DFT results

acetic acid on the clean GaN(10-10) surface (coverage 1.01 per nm², intact) was studied in r2SCAN+rVV10 (remark: not checked against measurements; at best metastable, as a reacted form is lower in r2SCAN+rVV10), where its adsorption energy E_ads (negative = exothermic) equals -1.63 eV.
An In atom (bonded to 5 O; 3.35 Å from the defect) at an O vacancy (charge +2; the missing O was bonded to 1 In, 1 Ga and 1 Zn; nearest metals Zn at 2.2 Å, In at 2.2 Å, Ga at 2.3 Å, Zn at 3.3 Å and In at 3.4 Å) in amorphous indium gallium zinc oxide with an atomic ratio of In:Ga:Zn = 4:2:3 was studied in LAK on r2SCAN geometries (remark: such values missed their lab check, which had only other elements; a learned potential made the glass), where its ¹¹⁵In quadrupolar coupling constant C_Q equals 155 MHz.
the gas-phase reaction Rh(Me-amd)(CO)2 → Rh(Me-amd)(CO) + CO (Me-amd: N,N'-dimethylacetamidinate) was studied in optB88-vdW//PBE0-D3(BJ) (remark: not checked against measurements), where its ΔH_rxn at 298 K equals 226.8 kJ/mol.
Within RPBE on r2SCAN+rVV10 geometries, one V atom on free-standing monolayer h-BN with a divacancy (remark: the same calculation in r2SCAN+rVV10 missed its lab check) is found to have an E_bind at the most favourable binding site, free-atom reference, positive when bound of 7.50 eV, an energy of the transition state for crossing the sheet, with the free atom as zero of -6.88 eV, a lowest-energy-site energy with respect to an adatom on the pristine monolayer of -7.22 eV and an E_TS for penetration vs. adatom on the pristine sheet of -6.60 eV.
single Ni atom on suspended monolayer h-BN with a B monovacancy, 6% biaxial tension applied was studied in RPBE on r2SCAN+rVV10 geometries (remark: not checked against measurements; the top is a crossing of two electronic states; leaving the opening costs more), where its E_b for penetration through the sheet, from the landing site equals 0.09 eV.
Within rev-vdW-DF2, the reaction of adsorbed MoF5 with adsorbed H to form adsorbed MoF4 and adsorbed HF on the Si-terminated (112) surface of MoSi2 in the tetragonal structure (remark: this method puts whole depositions too far uphill) is found to have a ΔE_rxn (species adsorbed separately) of 1.02 eV.
Within r2SCAN+rVV10, the reaction Si-O + H2O → Si-OH + H-O of one molecule with one Si-O bond in SiOCN (amorphous, 11 at% H, model formula Si40O40N18C10H14) (at one 1.66 Å bond picked as typical, with the attacked Si bonded to 2 O, 1 N and 1 C, and the leaving O to 2 Si at an angle of 120° to the bond, in the product) (remark: the glass is a bond-switching model; the attacked bond doesn't fully break) is found to have a d(Si–O) between the attacked and leaving atoms of 1.91 angstrom, a distance of the molecule's oxygen atom from the attacked silicon atom of 1.68 angstrom, a r(O_mol···H_transferred) of 2.53 angstrom and a separation between the departing oxygen and the hydrogen being transferred of 0.97 angstrom.
The As-H pair (As_Si–H_i) in quartz (silica) (P3221) (net spin 0 μB at charge 0 and 1 μB at charge -1) was studied in DD-r2SCAN (remark: it has rearranged away from the named sites; one charge is never the lowest (negative U); one vibration describes it poorly; from an extrapolated curve; such values missed their lab check), where its Huang–Rhys factor S for relaxation in charge state -1 from the geometry of charge state 0 equals 78.
the CH3CH2CH2CH2 adsorbate on the Al/Ir-terminated IrAl(110) facet was studied in optB88-vdW//rev-vdW-DF2 (remark: the same calculation in rev-vdW-DF2 missed its lab check), where its ΔE_form (ref. CH4(g) and H2(g)) equals 2.02 eV.
Within r2SCAN+rVV10//rev-vdW-DF2, CN* on Al/Rh-terminated RhAl(110) (1.01 nm² cell) (remark: not checked against measurements) is found to have an adsorbate formation energy, averaged over all adsorbates at 1.0/nm², with respect to CH4(g), NH3(g) and H2(g) of 2.41 eV, an adsorbate formation energy, averaged over all adsorbates at 3.0/nm², with respect to CH4(g), NH3(g) and H2(g) of 2.38 eV, an adsorbate formation energy, averaged over all adsorbates at 4.0/nm², with respect to CH4(g), NH3(g) and H2(g) of 2.39 eV, an adsorbate formation energy, averaged over all adsorbates at 5.9/nm², with respect to CH4(g), NH3(g) and H2(g) of 2.58 eV, an adsorbate formation energy, averaged over all adsorbates at 7.9/nm², with respect to CH4(g), NH3(g) and H2(g) of 2.80 eV and an adsorbate formation energy, averaged over all adsorbates at 15.8/nm², with respect to CH4(g), NH3(g) and H2(g) of 4.42 eV.
the surface reaction Ta(CH3)2* + H* → Ta(CH3)* + CH4* on the Si-terminated TaSi2(10-12) surface was studied in rev-vdW-DF2 (remark: this method missed its lab check), where its activation energy relative to the separately adsorbed reactants equals 0.78 eV.
Within r2SCAN, Si (Fd-3m) with In on 0.463% of the Si sites (2.3×10²⁰ cm⁻³) (periodic array of neutral dopants, at the undoped r2SCAN lattice, no spin-orbit coupling) (remark: the same calculation in HSE06 missed its lab check) is found to have a hole effective mass from the plasma frequency of 0.369 m_e and an ω_p (unscreened) of 0.926 eV.
the reaction N2H4* → 2 NH2* on Ir(111) precovered with 1.2 (MeCp) per nm² (1.61 nm² cell) was studied in rev-vdW-DF2 (remark: not checked against measurements), where its ΔE_rxn (species adsorbed separately) equals -1.10 eV.
Within PBEsol, a single iridium adatom at an A-type step, with its square microfacet, on Rh(111) (remark: the same calculation in r2SCAN+rVV10 missed its lab check on metal adatoms; one such structure, met by chance) is found to have an E_ads relative to the isolated atom, incorporated or surface-restructured configuration of -7.883 eV.
H_i near the a-Al2O3/a-In3GaZn2O8 interface (3.2 Å into the amorphous Al2O3 from interface 1, bonded to 1 O at charge +1, bonded to 2 Al + 1 Zn at charge -1) was studied in r2SCAN (remark: one site in one model; its depth differs with its charge; the same calculation in HSE06 missed its lab check), where its effective electron correlation energy, U_eff, of the defect in charge state 0 equals -2.88 eV.
Within RPBE//rev-vdW-DF2, C2H4 adsorbed on Si-terminated MnP-type RhSi(011) (axes b < a < c) (remark: the same calculation in rev-vdW-DF2 missed its lab check on binding energies) is found to have a ΔG of adsorption at 200 °C and a pressure of 10 Pa, harmonic adsorbate model of 0.74 eV, a ΔG of adsorption at 300 °C and a pressure of 10 Pa, harmonic adsorbate model of 0.99 eV and a ΔG of adsorption at 400 °C and a pressure of 10 Pa, harmonic adsorbate model of 1.25 eV.